Simulation summary

hexagonal 2H-WSe2 (P63/mmc) with Se sites 1% occupied by As (3.2×10²⁰ dopants/cm³), layered bulk, neutral dopants in a periodic supercell, undoped r2SCAN+rVV10 lattice parameters, without SOC
functional: r2SCAN on r2SCAN+rVV10 geometries
remark: not checked against measurements; the sampled k-points may miss some valleys
EV − EF: 0.177 eV
energy difference between the conduction band edge and the Fermi level (Ec − EF): 1.284 eV

Si3Ge (P-4m2) with B on 2.08% of the Si sites (7.5×10²⁰ cm⁻³), ordered alloy, periodic array of neutral dopants, site beside 4 Si, at the undoped r2SCAN lattice, site symmetry -42m, no spin-orbit coupling
functional: HSE06 on r2SCAN geometries
remark: not checked against measurements; another form is close in energy, and other methods may prefer it
EV − EF: 0.294 eV
energy difference between the conduction band edge and the Fermi level (Ec − EF): 1.109 eV

Si3Ge:In (P-4m2, [In] = 2.5×10²⁰ cm⁻³, 0.694% of Si sites), ordered alloy, periodic array of neutral dopants, site beside 2 Si and 2 Ge, at the undoped r2SCAN lattice, site symmetry mm2, no spin-orbit coupling
functional: DFT-r2SCAN
remark: not checked against measurements; another form is close in energy, and other methods may prefer it
Fermi level depth below the valence band maximum (undoped host, rigid-band approximation, same hole concentration): 0.147 eV
density of states at EF with the host bands unperturbed and EF shifted to give the same hole concentration: 2.9e+21 per eV per cm³

InP (F-43m) with Mg on 3.7% of the In sites (7.3×10²⁰ cm⁻³), periodic array of neutral dopants, at the undoped r2SCAN+rVV10 lattice, no spin-orbit coupling
functional: LAK on r2SCAN geometries
remark: not checked against measurements
E_VBM − EF of the pure host at equal hole concentration with a homogeneous compensating background charge: 0.184 eV

2H-WS2 (P63/mmc) with P on 6.25% of the S sites (2.3×10²¹ cm⁻³), bulk layered crystal, periodic array of neutral dopants, at the undoped r2SCAN+rVV10 lattice, no spin-orbit coupling
functional: HSE06 on r2SCAN+rVV10 geometries
remark: not checked against measurements
E_VBM − EF of the pure host at equal hole concentration with a homogeneous compensating background charge: 0.773 eV

diamond-cubic Si (Fd-3m) with 3.12% of its atoms replaced by In (1.5×10²¹ cm⁻³), periodic charge-neutral doping, pristine r2SCAN lattice constants, SOC not included
functional: TASK on r2SCAN geometries
remark: not checked against measurements
Fermi level depth below the valence band maximum (undoped host, rigid-band approximation, same hole concentration): 0.445 eV
density of states at EF with the host bands unperturbed and EF shifted to give the same hole concentration: 5.7e+21 per eV per cm³

SiGe (F-43m) with Ga on 0.926% of the Si sites (2.2×10²⁰ cm⁻³), ordered alloy, periodic array of neutral dopants, at the undoped r2SCAN lattice, no spin-orbit coupling
functional: DFT-r2SCAN
remark: not checked against measurements
E_VBM − EF of the pure host at equal hole concentration with a homogeneous compensating background charge: 0.137 eV

2H-WS2 (P63/mmc) with N on 1.56% of the S sites (5.7×10²⁰ cm⁻³), bulk layered crystal, periodic array of neutral dopants, at the undoped r2SCAN+rVV10 lattice, no spin-orbit coupling
functional: LAK on r2SCAN+rVV10 geometries
remark: not checked against measurements
Fermi level depth below the valence band maximum (undoped host, rigid-band approximation, same hole concentration): 0.368 eV
density of states at EF with the host bands unperturbed and EF shifted to give the same hole concentration: 2.6e+21 per eV per cm³

Si3Ge:B (P-4m2, [B] = 2.5×10²⁰ cm⁻³, 2.08% of Ge sites), ordered alloy, periodically repeated neutral dopants, lattice constants fixed at the undoped r2SCAN values, no SOC
functional: DFT-r2SCAN
remark: not checked against measurements
EV − EF: 0.145 eV
energy difference between the conduction band edge and the Fermi level (Ec − EF): 0.697 eV

Ge-substituted InAs (F-43m, 1.56% Ge occupancy on the As site, 2.8×10²⁰ cm⁻³), non-SOC calculation, ordered array of charge-neutral dopants, undoped r2SCAN+rVV10 cell parameters
functional: DFT-r2SCAN
remark: not checked against measurements
E_VBM − EF of the pure host at equal hole concentration with a homogeneous compensating background charge: 0.115 eV

2H polytype of MoTe2 (P63/mmc) with niobium replacing 12.5% of the molybdenum (1.6×10²¹ dopant atoms per cm³), layered bulk, neutral dopants in a periodic supercell, undoped r2SCAN+rVV10 lattice parameters, without SOC
functional: LAK on r2SCAN+rVV10 geometries
remark: not checked against measurements; the sampled k-points may miss some valleys
E_VBM − EF of the pure host at equal hole concentration with a homogeneous compensating background charge: 0.226 eV

2H-WS2 (P63/mmc) with V on 12.5% of the W sites (2.3×10²¹ cm⁻³), bulk layered crystal, periodic array of neutral dopants, at the undoped r2SCAN+rVV10 lattice, no spin-orbit coupling
functional: TASK on r2SCAN+rVV10 geometries
remark: not checked against measurements
E_VBM − EF of the pure host at equal hole concentration with a homogeneous compensating background charge: 0.757 eV

B-doped SiGe (F-43m, 6.25% of Si sites substituted, 1.5×10²¹ cm⁻³), ordered alloy, periodically repeated neutral dopants, lattice constants fixed at the undoped r2SCAN values, no SOC
functional: DFT-r2SCAN
remark: not checked against measurements
E_VBM − EF of the pure host at equal hole concentration with a homogeneous compensating background charge: 0.448 eV

diamond-cubic Si (Fd-3m) with 3.12% of its atoms replaced by Tl (1.5×10²¹ cm⁻³), periodic charge-neutral doping, pristine r2SCAN lattice constants, SOC not included
functional: TASK on r2SCAN geometries
remark: not checked against measurements
EV − EF: 0.381 eV
energy difference between the conduction band edge and the Fermi level (Ec − EF): 1.129 eV

B-substituted SiGe (F-43m, 3.7% B occupancy on the Ge site, 8.7×10²⁰ cm⁻³), ordered alloy, periodically repeated neutral dopants, lattice constants fixed at the undoped r2SCAN values, no SOC
functional: HSE06 on r2SCAN geometries
remark: not checked against measurements
Fermi level depth below the valence band maximum (undoped host, rigid-band approximation, same hole concentration): 0.323 eV
density of states at EF with the host bands unperturbed and EF shifted to give the same hole concentration: 4.3e+21 per eV per cm³

Si-doped InP (F-43m, 6.25% of P sites substituted, 1.2×10²¹ cm⁻³), non-SOC calculation, ordered array of charge-neutral dopants, undoped r2SCAN+rVV10 cell parameters
functional: HSE06 on r2SCAN geometries
remark: not checked against measurements
Fermi level depth below the valence band maximum (undoped host, rigid-band approximation, same hole concentration): 0.284 eV
density of states at EF with the host bands unperturbed and EF shifted to give the same hole concentration: 6.8e+21 per eV per cm³

diamond-cubic Ge (Fd-3m) with 3.12% of its atoms replaced by Tl (1.4×10²¹ cm⁻³), periodic neutral impurities, r2SCAN lattice of the undoped host, spin-orbit coupling neglected, conduction band minimum taken at the L point
functional: DFT-r2SCAN
remark: not checked against measurements
E_VBM − EF of the pure host at equal hole concentration with a homogeneous compensating background charge: 0.492 eV

Ge-substituted InP (F-43m, 3.7% Ge occupancy on the P site, 7.3×10²⁰ cm⁻³), non-SOC calculation, ordered array of charge-neutral dopants, undoped r2SCAN+rVV10 cell parameters
functional: TASK on r2SCAN geometries
remark: not checked against measurements
EV − EF: 0.194 eV
energy difference between the conduction band edge and the Fermi level (Ec − EF): 1.831 eV

InP (F-43m) with Ge on 6.25% of the P sites (1.2×10²¹ cm⁻³), periodic array of neutral dopants, at the undoped r2SCAN+rVV10 lattice, no spin-orbit coupling
functional: LAK on r2SCAN geometries
remark: not checked against measurements
EV − EF: 0.194 eV
energy difference between the conduction band edge and the Fermi level (Ec − EF): 1.626 eV

Zn-substituted GaAs (F-43m, 1.56% Zn occupancy on the Ga site, 3.4×10²⁰ cm⁻³), periodic charge-neutral doping, pristine r2SCAN lattice constants, SOC not included
functional: TASK on r2SCAN geometries
remark: not checked against measurements
Fermi level depth below the valence band maximum (undoped host, rigid-band approximation, same hole concentration): 0.151 eV
density of states at EF with the host bands unperturbed and EF shifted to give the same hole concentration: 3.5e+21 per eV per cm³

Tl-substituted SiGe (F-43m, 1.56% Tl occupancy on the Ge site, 3.7×10²⁰ cm⁻³), ordered alloy, periodically repeated neutral dopants, lattice constants fixed at the undoped r2SCAN values, no SOC
functional: LAK on r2SCAN geometries
remark: not checked against measurements
EV − EF: 0.174 eV
energy difference between the conduction band edge and the Fermi level (Ec − EF): 1.162 eV

GaN (P63mc) with Be on 2.78% of the Ga sites (1.2×10²¹ cm⁻³), periodic array of neutral dopants, at the undoped r2SCAN lattice, no spin-orbit coupling
functional: TASK on r2SCAN geometries
remark: not checked against measurements
Fermi level depth below the valence band maximum (undoped host, rigid-band approximation, same hole concentration): 0.164 eV
density of states at EF with the host bands unperturbed and EF shifted to give the same hole concentration: 1.2e+22 per eV per cm³

hexagonal 2H-WSe2 (P63/mmc) with W sites 4.17% occupied by Ta (6.7×10²⁰ dopants/cm³), layered bulk, neutral dopants in a periodic supercell, undoped r2SCAN+rVV10 lattice parameters, without SOC
functional: LAK on r2SCAN+rVV10 geometries
remark: not checked against measurements
Fermi level depth below the valence band maximum (undoped host, rigid-band approximation, same hole concentration): 0.300 eV
density of states at EF with the host bands unperturbed and EF shifted to give the same hole concentration: 5.2e+21 per eV per cm³

3C-SiC:Al (F-43m, [Al] = 1.5×10²¹ cm⁻³, 3.12% of Si sites), periodic charge-neutral doping, pristine r2SCAN lattice constants, SOC not included
functional: LAK on r2SCAN geometries
remark: not checked against measurements
E_VBM − EF of the pure host at equal hole concentration with a homogeneous compensating background charge: 0.162 eV

hexagonal 2H-WS2 (P63/mmc) with W sites 4.17% occupied by Nb (7.7×10²⁰ dopants/cm³), layered bulk, neutral dopants in a periodic supercell, undoped r2SCAN+rVV10 lattice parameters, without SOC
functional: TASK on r2SCAN+rVV10 geometries
remark: not checked against measurements
E_VBM − EF of the pure host at equal hole concentration with a homogeneous compensating background charge: 0.440 eV

hexagonal 2H-WSe2 (P63/mmc) with W sites 3.12% occupied by Ta (5.0×10²⁰ dopants/cm³), layered bulk, neutral dopants in a periodic supercell, undoped r2SCAN+rVV10 lattice parameters, without SOC
functional: TASK on r2SCAN+rVV10 geometries
remark: not checked against measurements
Fermi level depth below the valence band maximum (undoped host, rigid-band approximation, same hole concentration): 0.265 eV
density of states at EF with the host bands unperturbed and EF shifted to give the same hole concentration: 4.3e+21 per eV per cm³

C-doped GaAs (F-43m, 6.25% of As sites substituted, 1.4×10²¹ cm⁻³), periodic charge-neutral doping, pristine r2SCAN lattice constants, SOC not included
functional: DFT-r2SCAN
remark: not checked against measurements
EV − EF: 0.319 eV
energy difference between the conduction band edge and the Fermi level (Ec − EF): 1.011 eV

Be-substituted GaAs (F-43m, 3.12% Be occupancy on the Ga site, 6.9×10²⁰ cm⁻³), periodic charge-neutral doping, pristine r2SCAN lattice constants, SOC not included
functional: DFT-r2SCAN
remark: not checked against measurements
EV − EF: 0.221 eV
energy difference between the conduction band edge and the Fermi level (Ec − EF): 1.178 eV

SiGe (F-43m) with Ga on 3.7% of the Ge sites (8.7×10²⁰ cm⁻³), ordered alloy, periodic array of neutral dopants, at the undoped r2SCAN lattice, no spin-orbit coupling
functional: HSE06 on r2SCAN geometries
remark: not checked against measurements
E_VBM − EF of the pure host at equal hole concentration with a homogeneous compensating background charge: 0.334 eV

Ga-doped Si (Fd-3m, 9.2×10²⁰ cm⁻³, 1.85 at.% substitutional Ga), periodic charge-neutral doping, pristine r2SCAN lattice constants, SOC not included
functional: LAK on r2SCAN geometries
remark: not checked against measurements
Fermi level depth below the valence band maximum (undoped host, rigid-band approximation, same hole concentration): 0.283 eV
density of states at EF with the host bands unperturbed and EF shifted to give the same hole concentration: 5.2e+21 per eV per cm³

Si (Fd-3m) with Al on 0.463% of the Si sites (2.3×10²⁰ cm⁻³), periodic array of neutral dopants, at the undoped r2SCAN lattice, no spin-orbit coupling
functional: DFT-r2SCAN
remark: not checked against measurements
Fermi level depth below the valence band maximum (undoped host, rigid-band approximation, same hole concentration): 0.118 eV
density of states at EF with the host bands unperturbed and EF shifted to give the same hole concentration: 3e+21 per eV per cm³

2H-MoSe2 (P63/mmc) with As on 2.08% of the Se sites (6.7×10²⁰ cm⁻³), bulk layered crystal, periodic array of neutral dopants, at the undoped r2SCAN+rVV10 lattice, no spin-orbit coupling
functional: TASK on r2SCAN+rVV10 geometries
remark: not checked against measurements
Fermi level depth below the valence band maximum (undoped host, rigid-band approximation, same hole concentration): 0.305 eV
density of states at EF with the host bands unperturbed and EF shifted to give the same hole concentration: 3.7e+21 per eV per cm³